Calculated properties

According to r2SCAN, polar orthorhombic (Pca21) HfO2 with Ce on 6.25% of the cation sites ((001) film at +2% biaxial strain, one quasi-random Hf30Ce2O64 cell, single domain, axis 1 the long one and 3 along the polarization as counted from fluorite) (remark: not checked against measurements) has a stiffness matrix element C11 of 206 GPa, a stiffness matrix element C22 of 370 GPa, a stiffness matrix element C33 of 359 GPa, a stiffness matrix element C23 of 110 GPa, a stiffness matrix element C13 of 55 GPa and a stiffness matrix element C12 of 62 GPa. At the r2SCAN+rVV10 level, Ca-substituted polar orthorhombic HfO2 with Ca on 3.12% of cation sites and 1.56% of the O sites vacant to compensate it ((111) film with εxx = εyy = +2% in the film plane, one quasirandom Hf31CaO63 supercell, monodomain, index 1 for the long axis, index 3 for the polarization direction relative to fluorite) (remark: not checked against measurements) shows a stiffness matrix element C11 of 312 GPa, a stiffness matrix element C22 of 383 GPa, a stiffness matrix element C33 of 385 GPa, a stiffness matrix element C23 of 118 GPa, a stiffness matrix element C13 of 87 GPa and a stiffness matrix element C12 of 116 GPa. According to r2SCAN+rVV10, Ni-substituted polar orthorhombic HfO2 with Ni on 6.25% of cation sites and 3.12% of the O sites vacant to compensate it (stress-free, one Hf30Ni2O62 SQS, monodomain, 1 = long axis, 3 = polarization direction with fluorite as the nonpolar reference) (remark: not checked against measurements) has a stiffness matrix element C11 of 373 GPa, a stiffness matrix element C22 of 388 GPa, a stiffness matrix element C33 of 401 GPa, a stiffness matrix element C23 of 135 GPa, a stiffness matrix element C13 of 118 GPa and a stiffness matrix element C12 of 149 GPa. According to r2SCAN+rVV10, wurtzite AlN with B on 25% of the cation sites (stress-free, one quasi-random Al36B12N48 cell, single domain) (remark: not checked against measurements) has a stiffness matrix element C11 of 454 GPa, a stiffness matrix element C12 of 152 GPa, a stiffness matrix element C13 of 120 GPa, a stiffness matrix element C33 of 406 GPa and a stiffness matrix element C44 of 136 GPa.